Simulation summary

LAK with a full core hole on r2SCAN geometries run on am-InGaZnO4, O atom (neighbours In at 2.07 Å (which has 5 O), In at 2.11 Å (5 O), In at 2.18 Å (6 O)), non-defective cell, melt-quench realization 2, spectrum broadened by 1 eV, photon energies calibrated using the experimental ZnO peak (remark: not checked against measurements; a learned potential made the glass) finished: O K-edge absorption cross section at the 1st of 4 peaks = 1.18 Mb, cross section at the 2nd of 4 maxima in the O K-edge NEXAFS = 0.57 Mb, O K-edge XANES peak cross-section (peak 3 of 4) = 0.61 Mb, O K-edge XAS peak cross-section (peak 4 of 4) = 0.52 Mb